DFT results

Compound, Space group, Case, Method, Remark, Result
pseudobrookite Ti2MgO5, -, native O interstitial, r2SCAN with HSE06 band edges, further charges may be stable, number of unpaired electrons in the +3 charge state 1; number of unpaired electrons in the +2 charge state 0.00; number of unpaired electrons in the +1 charge state 1; number of unpaired electrons in the 0 charge state 0.00; number of unpaired electrons in the -2 charge state 0.00
cubic AlN, F-43m, antisite N on the Al sublattice, r2SCAN with HSE06 band edges, -, number of unpaired electrons in the +2 charge state 0.00; number of unpaired electrons in the +1 charge state 1; number of unpaired electrons in the 0 charge state 0.00; number of unpaired electrons in the -1 charge state 1; number of unpaired electrons in the -2 charge state 0.00
zinc blende GeSi, -, In substitutional on Ge, r2SCAN with HSE06 band edges, -, number of unpaired electrons in the 0 charge state 1; number of unpaired electrons in the -1 charge state 0.00
C6H6N4O3Pb, P-1, "N vacancy, site 2i at 0.32 0.63 0.91", r2SCAN+rVV10 with HSE06 band edges, "further charges may be stable; Its formation energy is below zero at every Fermi level, so either the crystal takes up this defect in bulk, or a competing phase that would limit it isn't listed", number of unpaired electrons in the +1 charge state 0.00; number of unpaired electrons in the 0 charge state 1
Al4CaO7, C2/c, native O interstitial, r2SCAN with HSE06 band edges, further charges may be stable, number of unpaired electrons in the 0 charge state 0.00; number of unpaired electrons in the -1 charge state 1; number of unpaired electrons in the -2 charge state 0.00
MgAu2F8, P21/c, "F vacancy, site 4e at 0.43 0.7 0.28", r2SCAN with HSE06 band edges, -, number of unpaired electrons in the +1 charge state 0.00; number of unpaired electrons in the 0 charge state 1; number of unpaired electrons in the -1 charge state 0.00
monoclinic AlGaO3, -, "N substitutional on O, Wyckoff position 4i (0.5, 0, 0.24)", r2SCAN with HSE06 band edges, -, number of unpaired electrons in the +1 charge state 0.00; number of unpaired electrons in the 0 charge state 1; number of unpaired electrons in the -1 charge state 0.00
akimotoite (MgSiO3), R-3, N substitutional on O, r2SCAN with HSE06 band edges, -, number of unpaired electrons in the +3 charge state 0.00; number of unpaired electrons in the +2 charge state 1; number of unpaired electrons in the 0 charge state 1; number of unpaired electrons in the -1 charge state 0.00
BaZr(BO3)2, R-3, N on O's site, r2SCAN with HSE06 band edges, -, number of unpaired electrons in the +1 charge state 2; number of unpaired electrons in the 0 charge state 1; number of unpaired electrons in the -1 charge state 0.00
molybdite (MoO3), -, "missing O atom, 4c site (0.23, 0.25, 0.03)", r2SCAN+rVV10 with HSE06 band edges, further charges may be stable, number of unpaired electrons in the +2 charge state 0.00; number of unpaired electrons in the +1 charge state 1
MgGeN2, Cm, "Co substitutional on Mg, site 2a: 0 0 0", r2SCAN with HSE06 band edges, further charges may be stable, number of unpaired electrons in the 0 charge state 3
4H-SiC, -, "Co substitutional on Si, Wyckoff site 2b, x = 1/3, y = 2/3, z = 0.25", r2SCAN with HSE06 band edges, -, number of unpaired electrons in the +1 charge state 0.00; number of unpaired electrons in the 0 charge state 1; number of unpaired electrons in the -1 charge state 2; number of unpaired electrons in the -2 charge state 3
MnP4, Cc, "S substitutional on P, site 4a: 0.2 0.25 0.44", r2SCAN with HSE06 band edges, further charges may be stable, number of unpaired electrons in the +1 charge state 0.00; number of unpaired electrons in the 0 charge state 1
β-TiAl2O5, -, Co substitutional on Ti, r2SCAN with HSE06 band edges, -, number of unpaired electrons in the +2 charge state 3; number of unpaired electrons in the +1 charge state 2; number of unpaired electrons in the 0 charge state 1; number of unpaired electrons in the -1 charge state 2; number of unpaired electrons in the -2 charge state 3
SnCa2O4, Pbam, "N substitutional on O, 4g (0.23, 0.05, 0)", r2SCAN with HSE06 band edges, -, number of unpaired electrons in the +3 charge state 0.00; number of unpaired electrons in the +2 charge state 1; number of unpaired electrons in the +1 charge state 0.00; number of unpaired electrons in the 0 charge state 1; number of unpaired electrons in the -1 charge state 0.00
ZnBe2S3, Fdd2, "N on S's site, site 16b at 0.02 0.42 0.62", r2SCAN with HSE06 band edges, -, number of unpaired electrons in the +1 charge state 0.00; number of unpaired electrons in the 0 charge state 1; number of unpaired electrons in the -1 charge state 0.00